amorphous InGaZnO4, Ga atom (bonded to 4 O; 2.83 Å from the defect) at an O vacancy holding one H (charge +1; as H on metal; the missing O was bonded to 2 Ga and 1 Zn; nearest metals Ga at 1.8 Å, Zn at 2.0 Å, Ga at 2.8 Å, In at 2.9 Å and In at 3.4 Å) by HSE06 on r2SCAN geometries (remark: such values missed their lab check; a learned potential made the glass; includes a lasting rearrangement of the glass; the sign means little, as η is near 1) → quadrupole coupling C_Q of ⁷¹Ga 18.7 MHz
amorphous In-Ga-Zn-O (In:Ga:Zn = 1:3:2), Ga atom (bonded to 4 O; 3.01 Å from the defect) at an O vacancy holding two H (charge 0; as two H on metals; the missing O was bonded to 2 Ga and 1 Zn; nearest metals Ga at 1.9 Å, Ga at 2.0 Å, Zn at 2.2 Å, Ga at 3.1 Å and Ga at 3.2 Å) by r2SCAN (remark: such values missed their lab check; a learned potential made the glass) → quadrupole coupling C_Q of ⁷¹Ga -18.4 MHz, field-gradient asymmetry η 0.13